Simulation summary

Si-Si ring-bond scission of SiH2-SiH2 in cyclic SiH2(SiH2)5 by F⁻ in water (a-Si cluster model), microsolvated by 3 extra waters, 1 mol/L etchant, associative route
functional: r²SCAN-D4/SMD//B3LYP-D4
remark: this method missed its lab check
Gibbs energy of the product complex relative to the separated reactants (25 °C): -13.9 kJ/mol

aqueous-phase scission of the aluminum–phosphorus bond in AlCl2(H2O)-PH2 (a molecular model for AlP) by HCl, reactants plus 3 explicit H2O, preformed etchant complex conc. 1 M, incoming group attaches to the metal first
functional: LC-ωPBE-D3(BJ)/SMD//B3LYP-D4
remark: this method missed its lab check; includes the metal's uptake of water; the metal may hold too few waters
Gibbs energy of the product complex relative to the separated reactants (25 °C): -92.9 kJ/mol